First-principles data

Task: estimate the r2SCAN+U result for MnHfN2 (space group P3m1).
Answer: bulk modulus 183 GPa

Q: What does DFT (r2SCAN) give for the (100) surface of Li2Sc4HfV2N8 (space group Pc)?
A: The E_surf is 0.43 J/m2.